First-principles data

tetragonal HfPd2Cu (I4/mmm, no. 139), (100)-oriented surface, 7.9 Å thin film by DFT-PBEsol → work function 4.36 eV
Nb6FeAs2 (P-62m), (10-10) surface, 18.3 Å film by SevenNet-0 (machine-learned potential) → surface formation energy 1.48 J/m^2
monoclinic Ti4Pt4Ge3Si (Cm, no. 8), neutral platinum antisite on the germanium site (site 1 of 3), 36-atom simulation cell by N12 (remark: doubtful: the moment doesn't fit the electron count, so bands are partly filled on this k-mesh) → total spin moment per cell 1.014 μB, maximum spin magnetic moment on a single atom 0.116 μB
trigonal Hf3Zr3NiBi2 (P31m, no. 157), neutral hafnium vacancy, 27-atom simulation cell, with respect to the elemental phases by AM05 (remark: doubtful: it includes the strain energy of another functional's geometry) → formation enthalpy 3.04 eV
hexagonal Mo2P3 (P-6m2, no. 187), tellurium dopant on a phosphorus site (6-fold site), on 1 of 21 sublattice sites by DFT-PBEsol → substitutional energy 3.25 eV
cubic MgV4S8 (F-43m, no. 216), (001)-oriented surface, 4.9 Å thin film by DFT (LDA) → magnetic moment per atom 0.46 μB per atom
wurtzite MgS (P63mc), (11-20) surface, 10.1 Å film by DFT (r2SCAN) → IP 6.68 eV
trigonal NbW3Se4Te4 (P3m1, no. 156), neutral tungsten antisite on the selenium site (site 2 of 4), 36-atom simulation cell by rVV10 → electronic density of states near the Fermi level (within about 0.4 eV) 0.375 states/eV per atom
triclinic TaGaOBr2Cl2 (P1, no. 1) by SG4 (remark: doubtful: it includes the strain energy of another functional's geometry) → alloy formation enthalpy from the C2 parent compounds TaGaOCl4 and TaGaOBr4 1.462 meV atom⁻¹
monoclinic MoAl5 (C2/c, no. 15), silicon dopant on a molybdenum site, on 1 of 6 sublattice sites by HSE12 → electronic density of states near the Fermi level (within about 0.4 eV) 0.257 states/eV per atom
orthorhombic Ta2V6Pd (Immm, no. 71) by DFT (r2SCAN) → formation energy -0.08 eV/atom
trigonal MgLa3Al2 (P-3m1, no. 164) by DFT (r2SCAN) → unit-cell parameter a 5.461 angstrom, length of lattice vector c 13.39 angstrom
Rb2TeO4 (I4/mmm), neutral O vacancy (next to 1 Te), 35-atom cell, from the pure elements by hybrid DFT (HSE06) (remark: doubtful: it includes the strain energy of another functional's geometry) → formation enthalpy 1.22 eV
rhombohedral Sc2BiSe (R3m, no. 160) by DFT (r2SCAN) → unit-cell parameter a 3.967 angstrom, length of lattice vector c 20.96 angstrom, ρ 6.588 g cm⁻³, mean nearest-neighbor separation 2.819 angstrom, minimum distance between any two atoms 2.739 angstrom
orthorhombic ScCu2Si (Cmcm, no. 63) by hybrid DFT (HSE06) → electronic density of states near the Fermi level (within about 0.2 eV) 0.292 states/eV per atom
tetragonal HfPt5Pb2 (I4/mmm, no. 139) by DFT (r2SCAN) → ρ 17.76 g cm⁻³, mean nearest-neighbor separation 2.901 angstrom, unit-cell parameter a 7.099 angstrom, length of lattice vector c 5.819 angstrom, mean Hf–neighbor distance (12 nearest neighbors) 3.010 angstrom, mean Pt–neighbor distance (12 nearest neighbors) 3.010 angstrom